Computed values

When the (100) surface of TbAgTe2 (P-421m) (6.9 Å film) is calculated with HSE (remark: not the ground state), the net magnetic moment μ is 1.50 μ_B/atom.

We ran HISS on a slab model of the (11-20) surface of RuAgCu$_2$ (thickness ~8 Å, Rh replacing the outermost Ag atoms) and found that its computed band gap E$_g$ is 0.00 eV.